Computed values

| crystal | symmetry | system | theory | remark | result |
|---|---|---|---|---|---|
| ScCu4Ga | Cmmm | - | GGA-PBEsol | - | lowest optical phonon at the zone centre (negative if imaginary) 55.07 cm⁻¹; electron-phonon coupling constant λ 0.407; electrons' mean free path at 300 K 6.910 nm |
| KRbMg2As2 | P4mm | - | GGA-PBEsol | - | lowest optical phonon at the zone centre (negative if imaginary) 78.30 cm⁻¹ |
| ordered Cd0.25Hg0.25Zn0.5Se | P3m1 | +4.5% shear strain between [11-20] and [1-100] | PET-OMAD-S (machine-learned potential) | - | lowest optical phonon at the zone centre (negative if imaginary) 21.10 cm⁻¹ |
| BaLaH5 | C2/c | - | r²SCAN | - | lowest optical phonon at the zone centre (negative if imaginary) -251.5 cm⁻¹ |
| ScMoN3 | Cmcm | - | GGA-PBEsol | - | lowest optical phonon at the zone centre (negative if imaginary) 72.73 cm⁻¹; mean lattice thermal conductivity at 300 K 10.10 W/(m K); mean lattice thermal conductivity at 300 K with a single isotope of each element 10.26 W/(m K) |
| ordered Y3CdAl0.5In1.5 | I4mm | - | PET-MAD-S 1.6 (machine-learned potential) | - | lowest optical phonon at the zone centre (negative if imaginary) 47.66 cm⁻¹ |
| AgCN | R3m | - | r2SCAN+D3(BJ) | doubtful: it relaxed to a cell whose proportions differ from the given one's by over 8% | lowest optical phonon at the zone centre (negative if imaginary) 122.2 cm⁻¹ |
| BaCaSnBi | Pmmm | - | r²SCAN | - | lowest optical phonon at the zone centre (negative if imaginary) 46.11 cm⁻¹ |
| ordered GaP0.4As0.6 | I-4m2 | on the lattice of In5P2As3 | r²SCAN | - | lowest optical phonon at the zone centre (negative if imaginary) 57.74 cm⁻¹ |
| MgHg2Zn3Te6 | P3m1 | -3.6% uniaxial strain along [0001], other dimensions held | r²SCAN | - | lowest optical phonon at the zone centre (negative if imaginary) 14.29 cm⁻¹ |
| nickel monoaluminide (NiAl) | Pmmn | - | r²SCAN | - | lowest optical phonon at the zone centre (negative if imaginary) 109.8 cm⁻¹ |
| Ti2Au | I4/mmm | - | GGA-PBEsol | - | lowest optical phonon at the zone centre (negative if imaginary) 125.8 cm⁻¹ |
| KY2FeO6 | R-3 | - | CHGNet 0.3.0+D3(BJ) (machine-learned potential) | - | lowest optical phonon at the zone centre (negative if imaginary) 85.31 cm⁻¹ |
| Cd3ZnTe4 | Amm2 | +1.5% uniaxial strain along [100] | HSE | - | lowest optical phonon at the zone centre (negative if imaginary) 32.27 cm⁻¹ |
| CrFeCoPb | F-43m | - | GGA-PBEsol | - | lowest optical phonon at the zone centre (negative if imaginary) 182.6 cm⁻¹ |
| silver tetrachloroaurate (AgAuCl4) | C2/c | -2% biaxial strain in the (001) plane | PET-OMAD-S+D3(BJ) (machine-learned potential) | - | lowest optical phonon at the zone centre (negative if imaginary) 28.15 cm⁻¹ |
| Zr3S2Se4 | P-3m1 | +1% biaxial strain in the (0001) plane | rVV10 | - | lowest optical phonon at the zone centre (negative if imaginary) 21.34 cm⁻¹ |
| Ga4P3Sb | Amm2 | on the lattice of In4P3Sb | GFN1-xTB (tight binding) | - | lowest optical phonon at the zone centre (negative if imaginary) 53.77 cm⁻¹ |
| In3Ga2AlAs6 | P-4m2 | - | GGA-PBEsol | - | lowest optical phonon at the zone centre (negative if imaginary) 41.87 cm⁻¹; mean lattice thermal conductivity at 300 K 15.29 W/(m K); lattice thermal conductivity across the c axis at 300 K 17.09 W/(m K); lattice thermal conductivity along the c axis at 300 K 11.69 W/(m K); mean lattice thermal conductivity at 300 K with a single isotope of each element 15.34 W/(m K) |
| Ca4TeSeF4 | Cmmm | +3% biaxial strain in the (001) plane | GGA-PBEsol | - | lowest optical phonon at the zone centre (negative if imaginary) 48.93 cm⁻¹ |
| cobalt monoboride (CoB) | Pnma | -0.8% biaxial strain in the (001) plane | r²SCAN | - | lowest optical phonon at the zone centre (negative if imaginary) 209.8 cm⁻¹ |
| Mo2Co | I4/mcm | - | GGA-PBEsol | - | lowest optical phonon at the zone centre (negative if imaginary) 108.6 cm⁻¹; resistivity from phonons at 300 K (in the basal plane) 59.69 μΩ cm; resistivity from phonons at 300 K (along c) 46.22 μΩ cm; electron-phonon coupling constant λ 0.882; electrons' mean free path at 300 K 1.736 nm |
| B20 PtAl | P213 | +3.6% uniaxial strain along [111], other dimensions held | MEAM (force field) | - | lowest optical phonon at the zone centre (negative if imaginary) 28.80 cm⁻¹ |
| ordered Ba1.5Sr0.5SiS4 | C2 | - | GGA-PBEsol | - | lowest optical phonon at the zone centre (negative if imaginary) 47.57 cm⁻¹; mean electronic relative permittivity 4.896; long-wavelength refractive index (mean over directions) 2.213 |